DFT results

In the lab, MgSe (zinc blende, F-43m) shows a band gap of 4.05 eV (300 K). We ran GLLB-SC on rock-salt MgSe (Fm-3m) and found that its theoretical band gap is 3.92 eV. We ran PBE+D3 on a sheet of BiSbSeTe2 (two layers, turned 180°, Te over Sb) and found that its theoretical band gap is 0.48 eV. We ran HSE06 on a sheet of BiSbSe3 (two layers, parallel, Se over a deeper Se) and found that its theoretical band gap is 0.83 eV. When MoWB$_8$ (Pmmn, #59) ((2+2) SL) is calculated with PBEsol, the theoretical band gap is 0.00 eV. When CsKNa$_2$Au$_4$ (Pmmm, #47) ((1+1) SL) is calculated with PBE, the theoretical band gap is 0.00 eV. We ran PBEsol0 on Cu2ScGaO4 (P-3m1) (1 + 1 superlattice) and found that its theoretical band gap is 2.75 eV. We ran PBE+D3(BJ) on a two-dimensional crystal of Ga$_2$SeS (parallel-stacked bilayer, S on top of Ga) and found that its theoretical band gap is 1.71 eV. When CrNF (Cmmm, #65) is calculated with HSE06, the theoretical band gap is 0.00 eV. We ran PBE on In$_2$AlGaAs$_4$ (Pm, #6) ((3+3) SL) and found that its theoretical band gap is 0.31 eV. When YbRbSSe (R3m) is calculated with PBEsol, the theoretical band gap is 0.00 eV. When HZO (Pc, #7) ((1+1) SL) is calculated with GW (G0W0 from PBE), the theoretical band gap is 5.58 eV. When Li$_2$AgBi (F$\bar{4}$3m, #216) is calculated with HSE03, the theoretical band gap is 0.00 eV. When a two-dimensional crystal of indium monosulfide (2L, θ = 180°, S atop In) is calculated with PBE+D3(BJ), the theoretical band gap is 1.40 eV. When a two-dimensional crystal of platinum(IV) oxide (two monolayers stacked with a 180° twist, oxygen above deeper-lying oxygen) is calculated with HSE06@PBE, the theoretical band gap is 3.04 eV. We ran LDA on ZrSnSe$_4$ (P3m1, #156) and found that its theoretical band gap is 0.22 eV. We ran rVV10 on Ge$_2$STe (Pmc2$_1$, #26) and found that its theoretical band gap is 0.86 eV.